First-principles data

When Hf1 N4 Ru1 Ti1 Zr1 [P2/m] (1/1 superlattice) is calculated with r2SCAN, the volume per atom is 10.8 Å³ per atom.

When Mo1 O4 Sn1 [I41md] is calculated with CHGNet 0.3.0 (machine-learned potential), the volume per atom is 12.4 Å³ per atom.

We ran r2SCAN on ordered Mo1.5W1.5Si [R-3] (2/2 superlattice) and found that its volume per atom is 14.7 Å³ per atom.

We ran r2SCAN on ordered TiNiSi0.5Ge0.5 [P21/m] (2/2 superlattice) and found that its volume per atom is 13.3 Å³ per atom.

We ran r2SCAN on La1 N2 W1 [P4/mmm] and found that its volume per atom is 14.4 Å³ per atom.

When S2 Se1 Sn1 Te1 Zr1 [Pc] (2/2 superlattice) is calculated with PBEsol, the volume per atom is 25.8 Å³ per atom.

We ran vdW-DF3-opt1 on Hf4 Sn1 Zn1 [P4/nmm] (2/2 superlattice) and found that its volume per atom is 20.4 Å³ per atom.

When Ni5 Ti1 [Cmmm] is calculated with PBEsol, the volume per atom is 11.0 Å³ per atom.